{"formula": "Pt₂CuIn₄", "sg": "R-3m, rhombohedral", "xc": "DFT-r2SCAN", "interband imaginary permittivity ε″ at 0.5 eV": 84, "interband imaginary permittivity ε″ at 0.75 eV": 56, "interband imaginary permittivity ε″ at 1 eV": 30, "interband imaginary permittivity ε″ at 1.25 eV": 18, "interband imaginary permittivity ε″ at 1.5 eV": 13, "interband imaginary permittivity ε″ at 2 eV": 11}
{"formula": "LiAc3Fe2O9", "sg": "P-3m1", "xc": "r2SCAN+U", "absolute value of the spin moment μ_S at the Fe site (SOC included) [μ_B]": 3.38, "total spin moment (SOC included) [μB per formula unit]": 7.99}
{"formula": "Mg₃CdO₄", "sg": "Cmmm, orthorhombic", "xc": "DFT-r2SCAN", "electric field gradient (EFG) V_zz at cadmium nuclei [×10²¹ V/m²]": 2.70, "quadrupole asymmetry parameter for cadmium": 0.56}
{"formula": "SrMg2WN4", "sg": "Pmn21", "xc": "DFT-r2SCAN", "average volume per atom [Å^3/atom]": 14.7}
{"formula": "LuPtAs", "sg": "P6₃/mmc, hexagonal", "xc": "DFT-r2SCAN", "interband imaginary permittivity ε″ at 0.5 eV": 10, "interband imaginary permittivity ε″ at 0.75 eV": 34, "interband imaginary permittivity ε″ at 1 eV": 28, "interband imaginary permittivity ε″ at 1.25 eV": 18, "interband imaginary permittivity ε″ at 1.5 eV": 19, "interband imaginary permittivity ε″ at 2 eV": 15}
{"formula": "VO₂", "sg": "C2/m, monoclinic", "xc": "DFT-HSE06", "calculated smallest direct gap [eV]": 2.61}
{"formula": "Y₂PdAg₆", "sg": "C2/m, monoclinic", "xc": "DFT-r2SCAN", "resistivity–mean free path product along the worst axis [×10⁻¹⁶ Ω m²]": 18.3}
{"formula": "K₂CdF₄", "sg": "Pbam, orthorhombic", "xc": "DFT-r2SCAN", "per-atom electron population of the occupied K(3p) states": 6.0, "mean energy of the filled potassium 3p states measured from the valence band edge [eV]": -10.01, "per-atom electron population of the occupied Cd(4d) states": 10, "mean energy of the filled cadmium 4d states measured from the valence band edge [eV]": -4.86, "per-atom electron population of the occupied F(2p) states": 5.8, "mean energy of the filled fluorine 2p states measured from the valence band edge [eV]": -1.31}